{"formula": "Sr₂ZrSnO₆", "sg": "I4/m", "case": "-0.8% axial strain in the [001] direction", "xc": "HSE06@PBE", "computed VBM–CBM gap [eV]": 6.10}